Calculated properties

Within G₀W₀@r²SCAN, Sc<sub>2</sub>InC MAX phase is found to have an inelastic lifetime τ of 2 eV electrons in the G0W0 approximation of 6.5 fs, a λ<sub>IMFP</sub> of electrons at an energy of 2 eV (G0W0) of 2.6 nm, a λ<sub>IMFP</sub> of electrons at an energy of 5 eV (G0W0) of 0.5 nm, a quasihole lifetime at 2 eV from one-shot GW of 5.7 fs and a hole λ<sub>inel</sub> (2 eV, G₀W₀) of 1.4 nm.
Mg<sub>2</sub>Ir<sub>6</sub>B (space group Fm-3m) was studied in DFT (r2SCAN), where its imaginary part of the interband dielectric function averaged over 800–2500 nm equals 56.8, its volume-normalized absorption cross-section of a small spherical particle in water, averaged over λ = 700–1350 nm equals 4.2 μm² per μm³ and its volume-normalized absorption cross-section of a small spherical particle in water, averaged over λ = 400–700 nm equals 16.1 μm² per μm³.
Within strained cells' stresses (r²SCAN+rVV10), NaBeAs (space group P6<sub>3</sub>/mmc) is found to have a longitudinal elastic constant supplied to AMSET of 101 GPa.
The (2 0 1) surface plane of CsAg<sub>3</sub>Te<sub>3</sub> (space group C2/m) was studied in DFT (r2SCAN), where its γ<sub>surf</sub> equals 0.22 J/m².
Ca<sub>4</sub>MnO<sub>5</sub> (space group C2/m) was studied in DFT (r2SCAN), where its magnetic moment per atom equals 0.00 Bohr magnetons per atom.
Nb2O2(SO4)3 (space group Pna21) was studied in r²SCAN+rVV10, where its theoretical minimum direct band gap equals 3.61 eV.
Ba2AsCl (space group I41/amd) was studied in HSEsol, where its theoretical band gap equals 1.01 eV.
Within r²SCAN, from the Fermi surface, SrPtSn (space group Pnma) is found to have a ⟨ħω_p⟩ of 3.41 eV.
The (0001) surface of LiAcBi (space group P-6m2) was studied in r²SCAN+rVV10, where its γ<sub>surf</sub> equals 1.00 J/m².
Y<sub>4</sub>Pd<sub>3</sub>Ga<sub>16</sub> (space group P4/mmm) was studied in DFT (r2SCAN), where its D<sub>calc</sub> equals 7.09 g cm⁻³, its energy relative to the most stable decomposition products equals -4 meV per atom, its crystal binding energy relative to isolated atoms equals 3.83 eV/atom and its density of states at the Fermi energy equals 0.22 per eV per atom.
Within hybrid DFT (HSE06), AgZrF<sub>6</sub> (space group I4/m) is found to have a cell volume per atom of 18.8 Å³/atom.
The (1 1 1) surface plane of Ce<sub>2</sub>Ni<sub>3</sub>ZnSi<sub>4</sub> (space group P-4m2) was studied in DFT (r2SCAN), where its γ<sub>surf</sub> equals 1.61 J/m².
Within DFT (r2SCAN), ScHf4TaGe4 (space group P4/m) is found to have a modulus of elasticity in shear of 90 GPa and a modulus of elasticity of 222 GPa.
Experimentally, Ca3Al2O6 (cubic, Pa-3) has a density of 3.02 g/cm³. Within hybrid DFT (HSE06), Ca<sub>3</sub>Al<sub>2</sub>O<sub>6</sub> (space group R-3c) is found to have a theoretical minimum direct band gap of 5.15 eV, a D<sub>calc</sub> of 2.98 g cm⁻³ and an energy relative to the most stable decomposition products of 41 meV per atom.
Sb2AsS2 (space group C2/m) (temperature: 300) was studied in HSE06+D3, where its phonon thermal conductivity along c at 300 K from Boltzmann transport calculations with the HSE06 hybrid functional equals 0.75 W/(m K).
Within r²SCAN+rVV10, Pd<sub>3</sub>Ag<sub>5</sub> (space group R-3m) is found to have an a* − b* of -1.4.